r²SCAN gives half-Heusler copper manganese antimonide an elastic constant (C11) of 124 GPa, an elastic constant (C12) of 64.1 GPa and an elastic constant (C44) of 47.7 GPa.
r²SCAN gives In3Ga2Sn3 in Immm an elastic constant (C11) of 45.5 GPa, an elastic constant (C12) of 50.7 GPa, an elastic constant (C13) of 48.2 GPa, an elastic constant (C22) of 52.8 GPa, an elastic constant (C23) of 39.2 GPa and an elastic constant (C33) of 55.7 GPa.